{"formula": "Co₂NiPd(110)", "sg": "Pmmm", "case": "6.2 Å film", "xc": "DFT (PBE)", "remark": "doubtful: it includes the strain energy of another functional's geometry", "surface energy [J/m^2]": 1.88}
{"formula": "monoclinic P₂W(110)", "case": "5.8 Å film", "xc": "DFT (PBEsol)", "surface energy [J/m^2]": 1.60}
{"formula": "O₄SiTi(100)", "sg": "Cmmm", "case": "6.2 Å film", "xc": "DFT (PBE)", "remark": "doubtful: it includes the strain energy of another functional's geometry", "surface energy [J/m^2]": 0.34}
{"formula": "layered perovskite KLaO₄Ti(100)", "case": "7.6 Å film", "xc": "PET-MAD-S 1.6 (machine-learned potential)", "surface energy [J/m^2]": 0.89}
{"formula": "hcp Sc(0001)", "case": "20.6 Å film", "xc": "PET-OMAD-S (machine-learned potential)", "surface energy [J/m^2]": 1.16}
{"formula": "beta-Mn₂O₇V₂(110)", "sg": "C2/m", "case": "10.2 Å film", "xc": "MACE-MPA-0 (machine-learned potential)", "surface energy [J/m^2]": 0.46}
{"formula": "B20 MnSi", "sg": "P213", "case": "(001) surface, 6.7 Å film", "xc": "MACE-MPA-0 (machine-learned potential)", "surface energy [J/m^2]": 1.97}
{"formula": "FeNbSb half-Heusler(110)", "case": "16.8 Å film", "xc": "DFT (PBE)", "remark": "doubtful", "surface energy [J/m^2]": 1.93}